First-principles data

| crystal | space group | theory | remark | formation energy [eV per atom] |
|---|---|---|---|---|
| monoclinic In3AlP2Sb2 | Pm, No. 6 | GGA-PBEsol | - | -0.1 |
| trigonal SnMo2S5Te | P3m1, No. 156 | MS2 | doubtful: it includes the strain energy of another functional's geometry | -0.5 |
| LaPtInO6 | P312 | GGA-PBEsol | - | -1.6 |
| orthorhombic Sc2CoNiZn2 | Pmna, No. 53 | GGA-PBEsol | - | -0.4 |
| orthorhombic Sn4Mg4Te3Se5 | Cmm2, No. 35 | rev-vdW-DF2 | - | -0.7 |
| monoclinic PtZrTiSe6 | Cm, No. 8 | TM | doubtful: it includes the strain energy of another functional's geometry | -1.0 |
| orthorhombic HfSb | Cmcm, No. 63 | BEEF-vdW | doubtful: it includes the strain energy of another functional's geometry | -0.5 |
| PdAuCu3 | C2/c | PET-MAD-S 1.6 (machine-learned potential) | - | -0.1 |